Simulation summary

| compound | theory | result |
|---|---|---|
| CCHCH2CCCHCHC on Ir(211) | rev-vdW-DF2 | minimum adsorbate–surface C–Ir distance 1.99 Å; largest C-C bond length inside the adsorbate 1.52 Å |
| CH3C(CH)CH2 adsorbed on the Al/Ir-terminated IrAl(110) surface | rev-vdW-DF2 | minimum adsorbate–surface C–Ir distance 2.09 Å; minimum adsorbate–surface C–Al distance 2.29 Å; largest C-C bond length inside the adsorbate 1.50 Å |
| Si-terminated IrSi(011) slab (axes b < a < c) carrying adsorbed CHCHC | rev-vdW-DF2 | minimum adsorbate–surface C–Ir distance 1.95 Å; minimum adsorbate–surface C–Si distance 1.87 Å; largest C-C bond length inside the adsorbate 1.42 Å; d(C–H) in the adsorbate 1.09 Å |